Computed values

Calculations on substitutional Pd on the In site in zinc blende indium phosphide (net spin moment: 2 μB for charge -1, 1 μB for charge -2) with DD-r2SCAN (remark: the spin is unsure; such values missed their lab check) yield a Franck–Condon shift dFC in charge state -1, from the geometry of charge state -2 of 0.17 eV, a Huang-Rhys parameter for charge state -1, from the relaxed geometry of charge state -2 of 13, an effective mode energy in charge state -1, one-dimensional -1/-2 configuration coordinate of 12 meV, a Franck–Condon shift dFC in charge state -2, from the geometry of charge state -1 of 0.16 eV, a Huang-Rhys parameter for charge state -2, from the relaxed geometry of charge state -1 of 12 and an effective mode energy in charge state -2, one-dimensional -1/-2 configuration coordinate of 12 meV.
Calculations on the reaction Si-O + H2S → Si-SH + H-O of one molecule with one Si-O bond in porous carbon-doped oxide (SiCOH) with a methyl-to-silicon ratio of 2:3 (Si27C18O45H54 supercell) (after reaction at a typical Si–O bond with length 1.63 Å and Si–O–Si angle 143°, attacked Si initially having 3 O and 1 C neighbors, leaving O having 2 Si) with r2SCAN+rVV10 (remark: the glass is a bond-switching model) yield a distance between the attacked Si and the leaving O of 3.63 Å, an interatomic distance from the attacked Si center to the S of the reacting molecule of 2.13 Å, a S–H distance (S from the molecule, H the transferred atom) of 2.99 Å and a distance of the transferred hydrogen atom from the leaving oxygen atom of 0.97 Å.
Calculations on Si–Si bond breaking by F⁻ attack on Si(SiH3)(OH)2-SiH3 in water (cluster model for Si) (1 additional explicit water molecule(s), etchant 1 mol/L, associative pathway) with ωB97M-V/SMD//B3LYP-D4 (remark: this method missed its lab check; with so few waters the barrier may be far off) yield a gas-phase electronic energy term in the Gibbs free energy barrier ΔG‡ at 25 °C of 4.2 kJ/mol, a solvation contribution to the Gibbs free energy of activation (implicit solvent, 25 °C) of 7.8 kJ/mol, a ZPE correction to the activation free energy at 25 °C of 1.1 kJ/mol, a thermal correction to ΔH‡ at 25 °C (ZPE not included) of -1.6 kJ/mol and a -TΔS term in the Gibbs free energy barrier at 25 °C of 4.3 kJ/mol.
Calculations on Rh migration by the vacancy mechanism in V2N (P-31m) (on V's site, paired with a vacancy of V, rich limits set by the pure elements or spontaneous vacancies, ignoring other compounds) with r2SCAN (remark: this method missed its lab check; diffusion in real samples may be far faster) yield an activation energy of diffusion with equilibrium vacancies, V-rich of 4.97 eV and an activation energy of diffusion with equilibrium vacancies, N-rich of 3.33 eV.
With r2SCAN, we obtain for an O atom (bonded to 4 Ga; to 3 Ga without the defect; 2.73 Å from the defect) at an O vacancy (charge 0; the missing O was bonded to 3 Ga; nearest metals Ga at 2.1 Å, Ga at 2.1 Å, Ga at 2.3 Å, Ga at 3.0 Å and Ga at 3.2 Å) in a-Ga2O3 (remark: such values missed their lab check; a learned potential made the glass) a ¹⁷O NMR quadrupolar coupling parameter C_Q of -2.72 MHz and an electric-field-gradient (EFG) asymmetry η of 0.43.
With HSE06 ΔSCF, we obtain for an O atom (bonded to 1 Zr at 1.93 Å and 1 Hf at 1.94 Å with an angle of 126°; 2.5 Å from the defect's centre; 0.5 Å into the orthorhombic Hf0.5Zr0.5O2 from the interface) at an O vacancy (charge 0; 3.0 Å into the orthorhombic Hf0.5Zr0.5O2 from the interface) in a stack of orthorhombic Hf0.5Zr0.5O2(100) on amorphous SiO2 (remark: atoms' shifts narrowly missed their lab check; one small model of the interface; the alloy is an ordered stand-in) an O 1s CLS vs. the same atom with the defect absent of -0.08 eV.
With RPBE//rev-vdW-DF2, we obtain for the reaction HfHCpCl* → HfCpCl* + H* on Hf/N-terminated HfN(100) (remark: this method puts whole depositions too far uphill) a reaction energy for separately adsorbed reactants and products of 0.52 eV.
With r2SCAN, we obtain for an O atom (bonded to 2 In and 1 Ga; 3.18 Å from the defect) at an O vacancy (charge 0; the missing O was bonded to 4 In; nearest metals In at 2.0 Å, In at 2.1 Å, In at 2.5 Å, In at 2.7 Å and Ga at 3.4 Å) in amorphous In-Ga-Zn oxide (In:Ga:Zn = 4:1:1) (remark: not checked against measurements; a learned potential made the glass; with the core hole its sign may differ) an O 1s BE shift (initial state only) vs. mean O BE of the defect-free film of 0.56 eV and an O 1s binding energy shift without final-state effects, relative to the same atom in the absence of the defect of 0.21 eV.
Calculations on the reaction Si2H6* → 2 SiH3* on Si-terminated IrSi(011) (axes b < a < c) precovered with 7.6 Si per nm² (1.57 nm² surface supercell) with RPBE//rev-vdW-DF2 (remark: the reactant is unbound in this method, so this means little) yield an activation energy (Ea) relative to the adsorbed reactant state of 0.74 eV.
With PBEsol (partly with r2SCAN force constants) + T-matrix and Boltzmann transport, we obtain for substitutional Cu on the Si site in zinc blende silicon carbide (q = -1, S = 2/2, without phonon–carrier scattering, n_def = 1×10²⁰ cm⁻³) (remark: the same calculation in r2SCAN missed its lab check on dopants that give free carriers; the defect's scattering is probably a little low; leaves out scattering by the defect's spin or reorientation; may not be converged in the phonon mesh; rough, as its electronic state depends on the k-points; sensitive to a small gap between the defect's levels) a reduction in lattice thermal conductivity at 300 K of 78 % and a defect-induced thermal resistivity at 300 K of 7.3 m K/kW.
With r2SCAN-D4//ωB97X-D3(BJ), we obtain for gaseous CoCp(PF3)⁺ (quartet, cation of: (cyclopentadienyl)(trifluorophosphine)cobalt) (remark: the doublet is spin-contaminated, so the true gap may differ much; a ground state's spin is unsure) a ΔEel(quartet → doublet) of -0.04 eV.
With r2SCAN with half a core hole, we obtain for an O atom (neighbours Ga at 1.90 Å (which has 4 O), Zn at 1.97 Å (4 O), In at 2.24 Å (5 O), In at 2.28 Å (6 O)) in a-InGaZnO4 (cooling rate 270 K/ps) (undefected host, quenched structure no. 8, broadening width 1 eV, energies corrected to reproduce the experimental peak in ZnO) (remark: such values missed their lab check; a learned potential made the glass) an E_onset (O K-edge, σ = 0.25 Mb) of 532.43 eV, a centroid energy of the O K-edge absorption spectrum between 528 and 548 eV of 538.47 eV, a location of the 1st of 3 maxima in the O K-edge absorption cross-section of 534.9 eV, an O K-edge XAS peak position (peak 2 of 3) of 537.0 eV and an O K-edge XAS peak energy E_peak (3rd of 3) of 540.8 eV.